Relaxed structures from a DFT study of MoCp2Cl2 adsorbed on Mo(110) precovered with 9.1 NH per nm²

They can include metastable forms and reference structures, such as a clean host or a free molecule. Learned potentials proposed many of the starting structures, and made any amorphous part.

A slab (C10Cl2H26Mo101N16), relaxed in rev-vdW-DF2 with the first 50 atoms held:
155
Lattice="13.6343 0 0 -4.5448 12.8545 0 0 0 27.5" pbc="T T F"
Mo 0 0 6
Mo 2.727 0 6
Mo 5.454 0 6
Mo 8.181 0 6
Mo 10.907 0 6
Mo -0.909 2.571 6
Mo 1.818 2.571 6
Mo 4.545 2.571 6
Mo 7.272 2.571 6
Mo 9.998 2.571 6
Mo -1.818 5.142 6
Mo 0.909 5.142 6
Mo 3.636 5.142 6
Mo 6.363 5.142 6
Mo 9.089 5.142 6
Mo -2.727 7.713 6
Mo 0 7.713 6
Mo 2.727 7.713 6
Mo 5.454 7.713 6
Mo 8.181 7.713 6
Mo -3.636 10.284 6
Mo -0.909 10.284 6
Mo 1.818 10.284 6
Mo 4.545 10.284 6
Mo 7.272 10.284 6
Mo 0.909 1.286 8.226
Mo 3.636 1.286 8.226
Mo 6.363 1.286 8.226
Mo 9.089 1.286 8.226
Mo 11.816 1.286 8.226
Mo 0 3.856 8.226
Mo 2.727 3.856 8.226
Mo 5.454 3.856 8.226
Mo 8.181 3.856 8.226
Mo 10.907 3.856 8.226
Mo -0.909 6.427 8.226
Mo 1.818 6.427 8.226
Mo 4.545 6.427 8.226
Mo 7.272 6.427 8.226
Mo 9.999 6.427 8.226
Mo -1.818 8.998 8.226
Mo 0.909 8.998 8.226
Mo 3.636 8.998 8.226
Mo 6.363 8.998 8.226
Mo 9.089 8.998 8.226
Mo -2.727 11.569 8.226
Mo 0 11.569 8.226
Mo 2.727 11.569 8.226
Mo 5.454 11.569 8.226
Mo 8.181 11.569 8.226
Mo 7.283 2.562 10.438
Mo 9.945 2.568 10.414
Mo 0.849 5.124 10.444
Mo 3.587 5.131 10.426
Mo 11.754 5.152 10.404
Mo 0.016 7.712 10.449
Mo -3.553 10.309 10.449
Mo -0.825 10.295 10.449
Mo 3.654 12.84 10.398
Mo 0.033 0.018 10.468
Mo 2.754 0.02 10.472
Mo 5.489 0.015 10.457
Mo 10.946 0.011 10.458
Mo 1.804 2.574 10.462
Mo 4.545 2.571 10.458
Mo 12.686 2.571 10.486
Mo 6.302 5.119 10.487
Mo 9.014 5.113 10.459
Mo -2.711 7.697 10.466
Mo 2.753 7.675 10.475
Mo 5.495 7.676 10.486
Mo 8.198 7.69 10.46
Mo 1.903 10.286 10.454
Mo 4.641 10.285 10.458
Mo 7.369 10.293 10.453
Mo 5.401 3.748 12.528
Mo 6.359 1.184 12.643
Mo 8.999 1.17 12.609
Mo 11.66 1.316 12.63
Mo -0.103 3.893 12.639
Mo 9.667 6.454 12.646
Mo 3.604 1.188 12.684
Mo 2.613 3.773 12.682
Mo 8.189 3.792 12.703
Mo 10.832 3.941 12.66
Mo 4.206 6.31 12.736
Mo -1.237 6.363 12.707
Mo 1.494 6.387 12.659
Mo 6.967 6.352 12.742
Mo -1.351 9.022 12.702
Mo 1.369 8.984 12.689
Mo 4.109 8.957 12.698
Mo 6.825 9.017 12.694
Mo 9.55 9.08 12.69
Mo 2.869 11.489 12.71
Mo 5.526 11.518 12.701
Mo 0.813 1.279 12.78
Mo 0.156 11.496 12.759
Mo -2.573 11.551 12.774
Mo 8.271 11.618 12.782
N -2.672 7.708 13.741
N 5.52 7.663 13.745
N 8.248 7.748 13.72
N 0.069 7.68 13.752
N 2.79 7.656 13.751
N 4.989 0.36 13.949
N 9.767 2.617 13.861
N 2.194 0.395 13.987
N 12.937 0.48 13.994
N 1.177 3.01 13.964
N -1.437 4.713 14.022
N -1.237 10.61 14.034
N 1.514 10.58 13.986
N 4.191 10.58 13.98
N 6.88 10.656 13.986
N 9.637 10.671 14.009
Cl 4.228 4.586 14.711
H 0.09 7.693 14.783
H 2.735 7.658 14.781
H 5.519 7.652 14.775
H 8.261 7.711 14.752
H 10.911 7.696 14.771
H 9.763 2.582 14.888
H 5.035 0.335 14.975
H 2.297 0.363 15.009
H 12.929 0.47 15.021
H 1.246 2.98 14.989
H -1.411 4.628 15.045
Cl 7.501 5.007 14.952
H 1.599 10.572 15.01
H 4.223 10.584 15.006
H 6.873 10.633 15.012
H 9.689 10.656 15.035
H 6.346 2.302 15.102
H -1.193 10.638 15.06
C 6.178 2.435 16.182
H 3.981 2.041 16.46
H 4.107 7.08 16.567
Mo 5.781 4.456 16.722
C 4.95 2.245 16.918
H 6.741 7.424 16.855
H 8.257 2.737 16.978
C 7.194 2.627 17.191
C 4.741 6.541 17.269
C 6.128 6.725 17.424
C 4.319 5.465 18.116
C 5.304 1.929 18.293
H 3.293 5.143 18.273
C 6.619 5.773 18.369
C 6.654 2.153 18.455
H 7.639 5.71 18.739
C 5.486 5.012 18.835
H 4.597 1.664 19.077
H 7.209 2.091 19.39
H 5.499 4.271 19.627

A slab (C10Cl2H26Mo101N16, net moment 0.4 μB), relaxed in rev-vdW-DF2 with the first 50 atoms held:
155
Lattice="13.6343 0 0 -4.5448 12.8545 0 0 0 27.5" pbc="T T F"
Mo 0 0 6
Mo 2.727 0 6
Mo 5.454 0 6
Mo 8.181 0 6
Mo 10.907 0 6
Mo -0.909 2.571 6
Mo 1.818 2.571 6
Mo 4.545 2.571 6
Mo 7.272 2.571 6
Mo 9.998 2.571 6
Mo -1.818 5.142 6
Mo 0.909 5.142 6
Mo 3.636 5.142 6
Mo 6.363 5.142 6
Mo 9.089 5.142 6
Mo -2.727 7.713 6
Mo 0 7.713 6
Mo 2.727 7.713 6
Mo 5.454 7.713 6
Mo 8.181 7.713 6
Mo -3.636 10.284 6
Mo -0.909 10.284 6
Mo 1.818 10.284 6
Mo 4.545 10.284 6
Mo 7.272 10.284 6
Mo 0.909 1.286 8.226
Mo 3.636 1.286 8.226
Mo 6.363 1.286 8.226
Mo 9.089 1.286 8.226
Mo 11.816 1.286 8.226
Mo 0 3.856 8.226
Mo 2.727 3.856 8.226
Mo 5.454 3.856 8.226
Mo 8.181 3.856 8.226
Mo 10.907 3.856 8.226
Mo -0.909 6.427 8.226
Mo 1.818 6.427 8.226
Mo 4.545 6.427 8.226
Mo 7.272 6.427 8.226
Mo 9.999 6.427 8.226
Mo -1.818 8.998 8.226
Mo 0.909 8.998 8.226
Mo 3.636 8.998 8.226
Mo 6.363 8.998 8.226
Mo 9.089 8.998 8.226
Mo -2.727 11.569 8.226
Mo 0 11.569 8.226
Mo 2.727 11.569 8.226
Mo 5.454 11.569 8.226
Mo 8.181 11.569 8.226
Mo 7.283 2.562 10.438
Mo 9.944 2.569 10.415
Mo 0.848 5.124 10.444
Mo 3.587 5.131 10.426
Mo 11.753 5.152 10.404
Mo 0.016 7.711 10.448
Mo -3.553 10.309 10.45
Mo -0.825 10.295 10.45
Mo 3.655 12.84 10.398
Mo 0.033 0.017 10.467
Mo 2.754 0.02 10.472
Mo 5.489 0.015 10.457
Mo 10.945 0.011 10.458
Mo 1.804 2.574 10.462
Mo 4.544 2.57 10.457
Mo 12.685 2.571 10.486
Mo 6.301 5.119 10.488
Mo 9.014 5.113 10.46
Mo -2.712 7.697 10.466
Mo 2.753 7.675 10.474
Mo 5.495 7.676 10.486
Mo 8.198 7.689 10.46
Mo 1.903 10.286 10.454
Mo 4.641 10.286 10.458
Mo 7.369 10.292 10.453
Mo 5.401 3.747 12.527
Mo 6.359 1.182 12.641
Mo 9 1.173 12.61
Mo 11.662 1.315 12.629
Mo -0.105 3.893 12.639
Mo 9.665 6.453 12.647
Mo 3.604 1.188 12.684
Mo 2.611 3.773 12.681
Mo 8.184 3.795 12.706
Mo 10.829 3.938 12.661
Mo 4.205 6.311 12.735
Mo -1.238 6.362 12.707
Mo 1.492 6.387 12.659
Mo 6.966 6.352 12.743
Mo -1.353 9.021 12.701
Mo 1.366 8.984 12.688
Mo 4.107 8.957 12.696
Mo 6.824 9.018 12.694
Mo 9.548 9.079 12.69
Mo 2.869 11.489 12.71
Mo 5.526 11.519 12.701
Mo 0.813 1.278 12.779
Mo 0.156 11.496 12.759
Mo -2.573 11.55 12.774
Mo 8.271 11.617 12.782
N -2.674 7.707 13.742
N 2.787 7.657 13.749
N 5.518 7.664 13.744
N 8.247 7.747 13.721
N 0.068 7.68 13.752
N 9.753 2.625 13.866
N 2.194 0.394 13.988
N 4.99 0.361 13.951
N 12.937 0.48 13.994
N 1.176 3.01 13.964
N -1.44 4.712 14.022
N -1.238 10.61 14.034
N 1.514 10.58 13.985
N 4.191 10.58 13.98
N 6.879 10.656 13.986
N 9.637 10.671 14.009
Cl 4.224 4.583 14.706
H 0.089 7.693 14.783
H 2.73 7.662 14.78
H 5.514 7.654 14.774
H 8.26 7.711 14.753
H 10.91 7.696 14.772
H 9.751 2.589 14.893
H 5.036 0.332 14.976
H 2.295 0.361 15.009
H 12.928 0.47 15.021
H 1.245 2.981 14.988
H -1.414 4.628 15.046
Cl 7.49 5.011 14.963
H 1.6 10.57 15.009
H 4.221 10.582 15.006
H 6.873 10.634 15.012
H 9.689 10.655 15.035
H 6.349 2.306 15.132
H -1.193 10.637 15.06
C 6.17 2.444 16.208
H 3.971 2.042 16.461
H 4.027 7.059 16.541
Mo 5.755 4.471 16.729
H 6.656 7.454 16.804
C 4.933 2.258 16.929
H 8.238 2.766 17.025
C 7.172 2.654 17.225
C 4.674 6.546 17.25
C 6.059 6.755 17.389
C 4.275 5.481 18.119
C 5.269 1.974 18.314
H 3.256 5.141 18.286
C 6.573 5.827 18.349
C 6.616 2.207 18.49
H 7.595 5.792 18.717
C 5.453 5.06 18.837
H 4.551 1.726 19.095
H 7.156 2.17 19.435
H 5.482 4.332 19.642

A slab (C10Cl2H26Mo101N16, net moment 1 μB), relaxed in rev-vdW-DF2 with the first 50 atoms held:
155
Lattice="13.6343 0 0 -4.5448 12.8545 0 0 0 27.5" pbc="T T F"
Mo 0 0 6
Mo 2.727 0 6
Mo 5.454 0 6
Mo 8.181 0 6
Mo 10.907 0 6
Mo -0.909 2.571 6
Mo 1.818 2.571 6
Mo 4.545 2.571 6
Mo 7.272 2.571 6
Mo 9.998 2.571 6
Mo -1.818 5.142 6
Mo 0.909 5.142 6
Mo 3.636 5.142 6
Mo 6.363 5.142 6
Mo 9.089 5.142 6
Mo -2.727 7.713 6
Mo 0 7.713 6
Mo 2.727 7.713 6
Mo 5.454 7.713 6
Mo 8.181 7.713 6
Mo -3.636 10.284 6
Mo -0.909 10.284 6
Mo 1.818 10.284 6
Mo 4.545 10.284 6
Mo 7.272 10.284 6
Mo 0.909 1.286 8.226
Mo 3.636 1.286 8.226
Mo 6.363 1.286 8.226
Mo 9.089 1.286 8.226
Mo 11.816 1.286 8.226
Mo 0 3.856 8.226
Mo 2.727 3.856 8.226
Mo 5.454 3.856 8.226
Mo 8.181 3.856 8.226
Mo 10.907 3.856 8.226
Mo -0.909 6.427 8.226
Mo 1.818 6.427 8.226
Mo 4.545 6.427 8.226
Mo 7.272 6.427 8.226
Mo 9.999 6.427 8.226
Mo -1.818 8.998 8.226
Mo 0.909 8.998 8.226
Mo 3.636 8.998 8.226
Mo 6.363 8.998 8.226
Mo 9.089 8.998 8.226
Mo -2.727 11.569 8.226
Mo 0 11.569 8.226
Mo 2.727 11.569 8.226
Mo 5.454 11.569 8.226
Mo 8.181 11.569 8.226
Mo 10.964 0.027 10.427
Mo 1.827 2.604 10.412
Mo 6.324 5.118 10.438
Mo 9.06 5.123 10.446
Mo 11.809 5.148 10.434
Mo 0.885 5.158 10.428
Mo -0.058 7.708 10.446
Mo 5.376 7.699 10.448
Mo 8.104 7.683 10.407
Mo 10.834 7.685 10.445
Mo -0.888 10.274 10.441
Mo 4.526 10.286 10.445
Mo 0.073 0.02 10.47
Mo 2.805 0.002 10.455
Mo 5.542 0.001 10.457
Mo 8.26 0.02 10.452
Mo -0.892 2.613 10.454
Mo 4.563 2.57 10.462
Mo 7.305 2.573 10.474
Mo 10.011 2.592 10.461
Mo 3.602 5.137 10.471
Mo 2.663 7.702 10.481
Mo -3.631 10.308 10.492
Mo 1.823 10.284 10.472
Mo 7.239 10.282 10.462
Mo 3.657 1.306 12.576
Mo 2.64 3.834 12.619
Mo 5.407 3.817 12.608
Mo 8.644 8.937 12.639
Mo 5.964 9.055 12.637
Mo 0.999 1.229 12.698
Mo 6.413 1.227 12.704
Mo 11.929 1.304 12.651
Mo -0.015 3.797 12.681
Mo 8.099 3.92 12.742
Mo 10.821 3.963 12.714
Mo 1.774 6.439 12.701
Mo 7.169 6.404 12.735
Mo 9.9 6.482 12.674
Mo -2.15 8.909 12.653
Mo 0.532 8.952 12.708
Mo 3.293 8.972 12.707
Mo -2.348 11.524 12.726
Mo 0.347 11.613 12.715
Mo 3.141 11.628 12.696
Mo 5.921 11.672 12.707
Mo 9.206 1.331 12.798
Mo -0.959 6.389 12.771
Mo 4.538 6.409 12.77
Mo 8.678 11.589 12.761
N 10.033 10.059 13.684
N 4.579 10.349 13.732
N 7.3 10.287 13.741
N -0.894 10.233 13.78
N 1.831 10.317 13.754
N -0.332 2.17 13.938
N 7.771 0.41 14.015
N 10.632 0.42 14.019
N 4.931 0.466 13.968
N 9.482 3.058 14.01
N -1.331 4.711 13.977
N -2.352 7.324 13.971
N 0.452 7.3 14.011
N 3.172 7.36 13.988
N 8.547 7.385 13.957
N -3.517 12.615 14.075
H 4.58 2.931 14.484
C 6.688 3.649 14.684
C 7.249 5.025 14.675
C 4.873 5.167 14.65
C 6.095 6.005 14.717
H 10.021 10.128 14.711
H -0.885 10.191 14.81
H 7.256 10.23 14.771
H 1.838 10.314 14.785
H 4.596 10.345 14.764
C 5.226 3.745 14.923
H 7.764 0.37 15.043
H 4.919 0.498 14.995
H 10.698 0.451 15.044
H -0.381 2.248 14.961
H 9.517 3.031 15.038
H -1.326 4.699 15.004
H 3.895 5.541 14.998
H 0.491 7.266 15.038
H 3.039 7.349 15.011
H -2.437 7.353 14.994
H 8.532 7.392 14.985
H -3.588 12.69 15.097
H 7.238 2.83 15.155
Cl 2.201 3.716 15.219
H 8.12 5.248 15.299
H 6.135 6.813 15.458
H 5.928 1.763 16.716
Mo 4.108 4.224 16.726
H 3.338 1.364 17.291
Cl 3.197 6.389 17.308
C 5.335 2.358 17.407
C 3.97 2.139 17.718
C 5.789 3.528 18.097
H 6.798 3.931 18.084
C 3.544 3.153 18.633
C 4.676 4.012 18.866
H 2.556 3.247 19.074
H 4.677 4.896 19.497

A slab (C10Cl2H26Mo101N16, net moment 0.4 μB), relaxed in rev-vdW-DF2 with the first 50 atoms held:
155
Lattice="13.6343 0 0 -4.5448 12.8545 0 0 0 27.5" pbc="T T F"
Mo 0 0 6
Mo 2.727 0 6
Mo 5.454 0 6
Mo 8.181 0 6
Mo 10.907 0 6
Mo -0.909 2.571 6
Mo 1.818 2.571 6
Mo 4.545 2.571 6
Mo 7.272 2.571 6
Mo 9.998 2.571 6
Mo -1.818 5.142 6
Mo 0.909 5.142 6
Mo 3.636 5.142 6
Mo 6.363 5.142 6
Mo 9.089 5.142 6
Mo -2.727 7.713 6
Mo 0 7.713 6
Mo 2.727 7.713 6
Mo 5.454 7.713 6
Mo 8.181 7.713 6
Mo -3.636 10.284 6
Mo -0.909 10.284 6
Mo 1.818 10.284 6
Mo 4.545 10.284 6
Mo 7.272 10.284 6
Mo 0.909 1.286 8.226
Mo 3.636 1.286 8.226
Mo 6.363 1.286 8.226
Mo 9.089 1.286 8.226
Mo 11.816 1.286 8.226
Mo 0 3.856 8.226
Mo 2.727 3.856 8.226
Mo 5.454 3.856 8.226
Mo 8.181 3.856 8.226
Mo 10.907 3.856 8.226
Mo -0.909 6.427 8.226
Mo 1.818 6.427 8.226
Mo 4.545 6.427 8.226
Mo 7.272 6.427 8.226
Mo 9.999 6.427 8.226
Mo -1.818 8.998 8.226
Mo 0.909 8.998 8.226
Mo 3.636 8.998 8.226
Mo 6.363 8.998 8.226
Mo 9.089 8.998 8.226
Mo -2.727 11.569 8.226
Mo 0 11.569 8.226
Mo 2.727 11.569 8.226
Mo 5.454 11.569 8.226
Mo 8.181 11.569 8.226
Mo 1.813 2.568 10.433
Mo 4.553 2.568 10.437
Mo 7.267 2.573 10.429
Mo 0.832 5.126 10.443
Mo 3.557 5.126 10.448
Mo 11.756 5.122 10.431
Mo -3.539 10.298 10.444
Mo 4.64 10.28 10.441
Mo 3.674 12.852 10.431
Mo 0.043 0.022 10.475
Mo 2.768 0.021 10.474
Mo 5.5 0.021 10.462
Mo 10.94 0.009 10.464
Mo 9.954 2.562 10.46
Mo 12.699 2.583 10.46
Mo 6.279 5.138 10.459
Mo 9.012 5.111 10.457
Mo -2.7 7.678 10.47
Mo 0.019 7.699 10.456
Mo 2.743 7.674 10.476
Mo 5.478 7.681 10.474
Mo 8.195 7.688 10.456
Mo -0.819 10.29 10.453
Mo 1.909 10.291 10.458
Mo 7.368 10.295 10.453
Mo 5.378 3.767 12.522
Mo 6.325 1.197 12.644
Mo -0.045 3.8 12.622
Mo 2.59 3.833 12.574
Mo 9.666 6.422 12.646
Mo 0.816 1.241 12.712
Mo 3.561 1.225 12.693
Mo 11.732 1.2 12.671
Mo 8.98 1.309 12.706
Mo 10.799 3.832 12.707
Mo 8.04 3.882 12.679
Mo -1.229 6.308 12.713
Mo 1.497 6.382 12.674
Mo 4.206 6.362 12.73
Mo 6.942 6.39 12.728
Mo -1.338 8.986 12.706
Mo 1.363 8.988 12.688
Mo 4.112 9 12.699
Mo 6.825 9.034 12.687
Mo 9.575 9.032 12.685
Mo 2.874 11.504 12.692
Mo -2.551 11.522 12.765
Mo 0.157 11.505 12.754
Mo 8.337 11.528 12.766
Mo 5.571 11.56 12.765
N -2.658 7.661 13.744
N 2.784 7.682 13.75
N 8.254 7.74 13.712
N 0.074 7.648 13.757
N 5.513 7.709 13.755
N 4.959 0.367 13.945
N 9.381 2.965 13.938
N 2.175 0.395 13.975
N 10.287 0.388 13.966
N 13.055 0.393 13.976
N -1.394 4.614 13.995
N -1.223 10.585 14.028
N 1.519 10.595 13.973
N 4.187 10.624 13.994
N 6.934 10.625 14.006
N 9.683 10.607 14.01
Cl 4.147 4.585 14.675
H 8.265 7.698 14.743
H -2.708 7.656 14.775
H 0.094 7.665 14.788
H 2.735 7.688 14.78
H 5.516 7.704 14.785
H 2.231 0.326 14.998
H 5.018 0.33 14.97
H 13.072 0.34 15
H 10.391 0.403 14.987
H 9.392 2.891 14.961
H -1.358 4.552 15.019
Cl 7.375 5.114 14.996
H 1.615 10.589 14.995
H 4.169 10.637 15.021
H 6.97 10.608 15.033
H 9.726 10.593 15.036
H 6.309 2.358 15.074
H -1.191 10.617 15.054
C 6.135 2.466 16.154
H 3.947 2.003 16.409
H 3.864 7.005 16.588
Mo 5.663 4.47 16.722
C 4.907 2.229 16.875
H 6.481 7.471 16.863
H 8.197 2.832 16.971
C 7.137 2.68 17.17
C 4.526 6.498 17.288
C 5.903 6.745 17.433
C 4.157 5.405 18.135
C 5.257 1.932 18.253
H 3.149 5.031 18.293
C 6.599 2.195 18.428
C 6.444 5.812 18.372
H 7.468 5.796 18.738
C 5.347 5.004 18.845
H 4.549 1.651 19.032
H 7.145 2.155 19.369
H 5.399 4.26 19.633

A slab (C10Cl2H26Mo101N16), relaxed in rev-vdW-DF2 with the first 50 atoms held:
155
Lattice="13.6343 0 0 -4.5448 12.8545 0 0 0 27.5" pbc="T T F"
Mo 0 0 6
Mo 2.727 0 6
Mo 5.454 0 6
Mo 8.181 0 6
Mo 10.907 0 6
Mo -0.909 2.571 6
Mo 1.818 2.571 6
Mo 4.545 2.571 6
Mo 7.272 2.571 6
Mo 9.998 2.571 6
Mo -1.818 5.142 6
Mo 0.909 5.142 6
Mo 3.636 5.142 6
Mo 6.363 5.142 6
Mo 9.089 5.142 6
Mo -2.727 7.713 6
Mo 0 7.713 6
Mo 2.727 7.713 6
Mo 5.454 7.713 6
Mo 8.181 7.713 6
Mo -3.636 10.284 6
Mo -0.909 10.284 6
Mo 1.818 10.284 6
Mo 4.545 10.284 6
Mo 7.272 10.284 6
Mo 0.909 1.286 8.226
Mo 3.636 1.286 8.226
Mo 6.363 1.286 8.226
Mo 9.089 1.286 8.226
Mo 11.816 1.286 8.226
Mo 0 3.856 8.226
Mo 2.727 3.856 8.226
Mo 5.454 3.856 8.226
Mo 8.181 3.856 8.226
Mo 10.907 3.856 8.226
Mo -0.909 6.427 8.226
Mo 1.818 6.427 8.226
Mo 4.545 6.427 8.226
Mo 7.272 6.427 8.226
Mo 9.999 6.427 8.226
Mo -1.818 8.998 8.226
Mo 0.909 8.998 8.226
Mo 3.636 8.998 8.226
Mo 6.363 8.998 8.226
Mo 9.089 8.998 8.226
Mo -2.727 11.569 8.226
Mo 0 11.569 8.226
Mo 2.727 11.569 8.226
Mo 5.454 11.569 8.226
Mo 8.181 11.569 8.226
Mo 1.739 2.557 10.443
Mo 4.494 2.565 10.428
Mo 8.263 7.72 10.449
Mo -3.614 10.282 10.409
Mo 4.6 10.29 10.425
Mo 7.326 10.286 10.448
Mo -1.839 12.84 10.409
Mo 6.321 12.849 10.437
Mo 8.136 -0.001 10.451
Mo 9.912 2.541 10.464
Mo 7.187 2.558 10.466
Mo 12.635 2.551 10.47
Mo -1.807 5.138 10.46
Mo 0.895 5.146 10.454
Mo 3.635 5.13 10.469
Mo 6.373 5.149 10.461
Mo 9.093 5.147 10.478
Mo -2.647 7.72 10.456
Mo 0.082 7.734 10.463
Mo 2.817 7.749 10.458
Mo 5.545 7.734 10.463
Mo -0.902 10.285 10.455
Mo 1.846 10.306 10.461
Mo 0.861 12.843 10.475
Mo 9.078 12.839 10.481
Mo 2.336 3.87 12.643
Mo -1.759 9.022 12.626
Mo 2.827 11.546 12.593
Mo 0.043 11.601 12.649
Mo 5.467 11.559 12.55
Mo 8.107 11.566 12.594
Mo 0.881 1.292 12.678
Mo 3.486 1.327 12.679
Mo 9.043 1.286 12.733
Mo 11.793 1.267 12.747
Mo -0.358 3.797 12.711
Mo 5.054 3.804 12.7
Mo 7.764 3.798 12.715
Mo 10.511 3.8 12.695
Mo 10.392 6.421 12.672
Mo -0.552 6.478 12.707
Mo 2.208 6.492 12.679
Mo 4.961 6.456 12.695
Mo 7.7 6.464 12.707
Mo 0.938 8.992 12.717
Mo 3.691 9.001 12.732
Mo 6.438 8.976 12.73
Mo 9.216 8.998 12.713
Mo -2.701 11.542 12.691
Mo 6.246 1.28 12.789
N 9.101 5.114 13.747
N 11.814 5.119 13.746
N 0.914 5.17 13.734
N 3.618 5.169 13.704
N 6.364 5.144 13.756
N 9.461 10.697 13.919
N 1.497 12.349 13.937
N 2.238 0.293 13.988
N 7.683 2.148 14.027
N -0.415 2.159 14.021
N 4.802 2.191 14.028
N 10.433 2.168 13.991
N -0.499 8.143 13.992
N 2.296 8.118 13.984
N 5.054 8.106 13.997
N 7.847 8.112 14.009
H 3.573 5.162 14.73
H 9.135 5.124 14.778
H 11.785 5.119 14.777
H 0.948 5.163 14.766
H 6.373 5.151 14.785
H 9.431 10.719 14.945
H 2.246 0.257 15.014
H -0.468 2.133 15.046
H 10.37 2.212 15.015
H 2.32 8.057 15.009
H 5.109 8.098 15.022
H -0.492 8.2 15.016
H 7.851 8.162 15.036
H 1.492 12.311 14.963
H 4.751 2.127 15.052
H 7.695 2.141 15.055
H 5.387 3.823 16.441
C 4.536 4.432 16.728
H 2.903 2.923 16.806
C 3.218 3.956 16.913
H 5.437 6.489 16.936
C 4.581 5.83 17.054
C 2.412 5.018 17.396
C 3.249 6.192 17.444
H 1.353 4.961 17.635
H 2.914 7.201 17.653
Cl 6.426 3.967 18.942
Mo 4.096 4.785 18.993
Cl 3.622 2.407 19.401
H 2.677 7.323 19.718
H 5.386 7.319 20.041
C 3.266 6.525 20.152
C 4.692 6.542 20.349
C 2.73 5.326 20.736
H 1.688 5.029 20.786
C 5.009 5.386 21.116
C 3.83 4.647 21.346
H 6.009 5.069 21.389
H 3.783 3.676 21.825

A slab (C10Cl2H26Mo101N16), relaxed in rev-vdW-DF2 with the first 50 atoms held:
155
Lattice="13.6343 0 0 -4.5448 12.8545 0 0 0 27.5" pbc="T T F"
Mo 0 0 6
Mo 2.727 0 6
Mo 5.454 0 6
Mo 8.181 0 6
Mo 10.907 0 6
Mo -0.909 2.571 6
Mo 1.818 2.571 6
Mo 4.545 2.571 6
Mo 7.272 2.571 6
Mo 9.998 2.571 6
Mo -1.818 5.142 6
Mo 0.909 5.142 6
Mo 3.636 5.142 6
Mo 6.363 5.142 6
Mo 9.089 5.142 6
Mo -2.727 7.713 6
Mo 0 7.713 6
Mo 2.727 7.713 6
Mo 5.454 7.713 6
Mo 8.181 7.713 6
Mo -3.636 10.284 6
Mo -0.909 10.284 6
Mo 1.818 10.284 6
Mo 4.545 10.284 6
Mo 7.272 10.284 6
Mo 0.909 1.286 8.226
Mo 3.636 1.286 8.226
Mo 6.363 1.286 8.226
Mo 9.089 1.286 8.226
Mo 11.816 1.286 8.226
Mo 0 3.856 8.226
Mo 2.727 3.856 8.226
Mo 5.454 3.856 8.226
Mo 8.181 3.856 8.226
Mo 10.907 3.856 8.226
Mo -0.909 6.427 8.226
Mo 1.818 6.427 8.226
Mo 4.545 6.427 8.226
Mo 7.272 6.427 8.226
Mo 9.999 6.427 8.226
Mo -1.818 8.998 8.226
Mo 0.909 8.998 8.226
Mo 3.636 8.998 8.226
Mo 6.363 8.998 8.226
Mo 9.089 8.998 8.226
Mo -2.727 11.569 8.226
Mo 0 11.569 8.226
Mo 2.727 11.569 8.226
Mo 5.454 11.569 8.226
Mo 8.181 11.569 8.226
Mo 0.018 0.023 10.428
Mo 4.578 2.488 10.433
Mo 3.664 5.07 10.446
Mo 6.394 5.146 10.448
Mo -1.815 5.162 10.437
Mo 0.013 7.677 10.436
Mo 5.498 7.7 10.442
Mo 8.163 7.789 10.449
Mo -0.916 10.23 10.442
Mo 1.841 10.187 10.417
Mo 9.975 10.294 10.44
Mo 7.277 10.367 10.413
Mo -1.821 12.822 10.443
Mo 0.917 12.759 10.421
Mo 3.664 12.811 10.427
Mo 10.879 0.05 10.501
Mo 1.827 2.551 10.468
Mo 7.327 2.556 10.489
Mo 9.993 2.612 10.494
Mo 12.709 2.585 10.482
Mo 0.919 5.125 10.462
Mo 9.086 5.215 10.5
Mo 2.771 7.648 10.476
Mo -2.722 7.725 10.475
Mo 4.58 10.263 10.455
Mo 6.52 0.818 12.639
Mo 3.761 8.671 12.64
Mo -1.839 9.055 12.615
Mo 9.036 9.146 12.606
Mo 6.422 9.342 12.634
Mo 8.241 11.777 12.646
Mo 1.035 1.344 12.681
Mo 11.924 1.369 12.682
Mo 5.557 3.452 12.653
Mo 0.077 3.891 12.746
Mo 4.678 6.04 12.681
Mo -0.918 6.456 12.749
Mo 9.93 6.579 12.665
Mo 7.214 6.739 12.737
Mo 0.913 8.867 12.744
Mo 2.792 11.134 12.66
Mo 0.118 11.479 12.653
Mo -2.62 11.637 12.673
Mo 3.761 1.16 12.75
Mo 9.053 1.659 12.803
Mo 2.853 3.734 12.764
Mo 10.925 4 12.761
Mo 8.104 4.154 12.751
Mo 1.9 6.285 12.756
Mo 5.322 11.81 12.791
N 7.13 2.482 13.69
N 5.456 7.776 13.703
N 6.34 5.104 13.765
N 3.606 12.771 13.752
N 2.316 7.961 13.947
N -0.58 8.121 13.938
N 5.058 0.18 13.969
N 2.255 0.345 13.979
N 4.168 2.768 14.01
N 1.356 2.923 13.981
N 12.238 2.984 13.951
N 3.238 5.368 14.006
N 0.402 5.531 13.993
N 11.214 5.684 13.959
N 1.34 10.492 13.97
N 9.513 3.318 14.062
C 7.783 10.191 14.327
C 6.242 10.464 14.549
H 7.185 2.497 14.719
H 5.485 7.794 14.736
H 6.306 5.127 14.795
Cl -2.614 10.019 14.787
H 9.448 11.748 14.793
H 3.536 12.774 14.782
C 8.403 11.45 14.912
C 6.084 11.881 14.881
C 7.399 12.5 14.891
H 5.103 0.11 14.992
H 2.32 0.334 15.004
H 4.205 2.731 15.035
H 1.416 2.848 15.002
H 12.314 2.971 14.976
H 3.268 5.332 15.031
H 0.437 5.491 15.019
H 11.175 5.702 14.985
Cl 8.706 7.164 14.969
H 2.356 7.926 14.972
H -0.631 8.146 14.964
H 1.343 10.518 14.997
H 9.588 3.328 15.087
H 5.663 9.78 15.178
H 12.123 0.624 15.348
H 5.318 12.191 15.602
Mo 8.792 9.49 16.105
H 7.179 9.041 16.321
H -2.195 9.042 17.535
H -3.286 11.544 17.5
C -3.231 9.293 17.746
C 9.817 10.616 17.695
C 8.421 10.488 18.043
C 9.39 8.381 18.12
H 9.499 7.3 18.174
H 7.7 11.293 18.155
C 8.175 9.095 18.293
H 7.224 8.662 18.587
